Simulation summary

compound & symmetry & functional & hole mass (harmonic mean over directions) [m_e] & energy of mixing from Be3HgTe4 and Mg3HgTe4 in the P-43m structure [meV/atom] \\
\hline
Mg₂BeHgTe₄ & P4̄2m, tetragonal & r2SCAN+D3(BJ) & 0.307 & 13.39 \\